formula; space group; system; method; remark; electronic dielectric constant with a scissor shift to the HSE06 band gap; static dielectric constant with the band gap corrected to the HSE06 value
CsPrS2; R-3m, #166; -; PBEsol, with the gap widened to HSE06's; 4f levels left out; 4.6; 15.2
c-BN; -; carriers: holes; PBEsol, with the gap widened to HSE06's; -; 4.2; 6.5
LuAuSi; F-43m, #216; carriers: holes; PBEsol, with the gap widened to HSE06's; -; 19.5; 20.4
chalcopyrite-type LiPN2; -; carriers: holes; PBEsol, with the gap widened to HSE06's; -; 3.8; 8.7
InGeSe; P-3m1, #164; carriers: electrons; PBEsol, with the gap widened to HSE06's; -; 9.4; 11.3
MoO3; R3c, #161; carriers: holes; PBEsol, with the gap widened to HSE06's; -; 5.1; 19.5
BaMg2BiSb; P2/m; -; PBEsol, with the gap widened to HSE06's; -; 10.3; 17.3
BeCdSn2P4; I-4; -; PBEsol, with the gap widened to HSE06's; -; 10.1; 12.4